Calculations on AgLi<sub>2</sub>IrH<sub>6</sub> (P-3m1) (-1% biaxial strain in the (0001) plane) with DFT (PBEsol) yield an energy relative to the unstrained cell of 0.620 meV/atom and a mean in-plane stress, positive in tension of -0.823 GPa.
With r2SCAN meta-GGA, we obtain for delafossite YCuO<sub>2</sub> (R-3m) (+1.2% biaxial strain in the (10-10) plane) an energy relative to the unstrained cell of 3.341 meV/atom and a mean in-plane stress, positive in tension of 3.035 GPa.
Calculations on Ga<sub>5</sub>Al<sub>3</sub>P<sub>8</sub> (Amm2) (-3% uniaxial strain along [001]) with DFT (PBEsol) yield an energy relative to the unstrained cell of 5.161 meV/atom and a uniaxial stress, positive in tension of -2.577 GPa.
Calculations on Y<sub>2</sub>SnC (P6<sub>3</sub>/mmc) (-3.6% uniaxial strain along [11-20], other dimensions held) with PET-OMat-S (machine-learned potential) yield an energy relative to the unstrained cell of 13.96 meV/atom and a uniaxial stress, positive in tension of -5.600 GPa.